Calculated properties

Calculations on an Al dopant on a Zn site complexed with a Zn vacancy (Al_Zn–V_Zn) in ZnO (charge +1, spin 1, about Cs symmetry, nucleus: Zn with 4 O at 1.93 to 2.01 Å, 2.01 Å from the atom with the most spin, mean of 2 alike) with HSE06 hybrid DFT yield a quadrupole coupling eQVzz/h of ⁶⁷Zn of 17.4 MHz, a field-gradient asymmetry η of 0.08, a net spin on the atom (in its Voronoi cell) of 0.008 electrons, a net s spin on the atom (in its PAW sphere) of -0.005 electrons, a net p spin on the atom (in its PAW sphere) of -0.006 electrons and a net d spin on the atom (in its PAW sphere) of 0.018 electrons.
Calculations on Al on Zn's site next to a vacancy of In in InGaZnO4 (P2/m) (Ga and Zn ordered in rows, charge -1, spin 1/2, on the In site with 6 O at a mean 2.19 Å, about Cs symmetry, nucleus: Zn with 5 O at 1.96 to 2.22 Å, 2.02 Å from the atom with the most spin) with HSE06 hybrid DFT yield a quadrupole coupling eQVzz/h of ⁶⁷Zn of -8.24 MHz, a field-gradient asymmetry η of 0.52, a net spin on the atom (in its Voronoi cell) of 0.006 electrons, a net s spin on the atom (in its PAW sphere) of -0.004 electrons, a net p spin on the atom (in its PAW sphere) of -0.004 electrons and a net d spin on the atom (in its PAW sphere) of 0.014 electrons.